Simulation summary

- Si₀.₅Ge₀.₅(100)-(2×1) with H-capped dimers (one H per dimer atom) and adsorbed CF, coverage 0.82 per nm², reacted: CHF (with H from the surface, on Ge and Si): r2SCAN+rVV10 (remark: not checked against measurements; one random arrangement of the alloy) reaction energy for chemisorption from the gas, with reaction at the surface (negative = exothermic) -3.89 eV
- cubic Y2O3 [Ia-3], Al on Y's site next to Si on Y's site, charge -1, C1 symmetry, local vibrational mode: the 4th highest of 5 found about its light atoms, mostly of atoms other than the defect's Si and Al: r2SCAN (remark: the structure may be metastable in r2SCAN; may lie within the host's longitudinal optical band) modal KE fraction (O neighbour, 1.82 Å from defect Al) 0.04